HSE06 gives Fe4 Ni3 Pt1 in C2 (+4.5% uniaxial strain along [100], other dimensions held) a DOS near EF (about ±0.2 eV) of 0.364 states/eV per atom, a spin polarization near EF of -42.73 % and a maximum spin magnetic moment on a single atom of 3.328 μB.